At the PET-OMat-S (machine-learned potential) level, NbZr₂C (Cmcm) ((010) biaxial strain, ε = +2%) shows an energy relative to the unstrained cell of 10.14 meV/atom and a mean in-plane stress, positive in tension of 4.614 GPa.

At the PET-OMat-S+D3(BJ) (machine-learned potential) level, Ca₃SSe₂ (P-3m1) (under 1 GPa) shows a mean lattice thermal conductivity at 300 K of 9.898 W/(m K), a lattice thermal conductivity across the c axis at 300 K of 10.33 W/(m K), a lattice thermal conductivity along the c axis at 300 K of 9.034 W/(m K) and a mean lattice thermal conductivity at 300 K with a single isotope of each element of 10.47 W/(m K).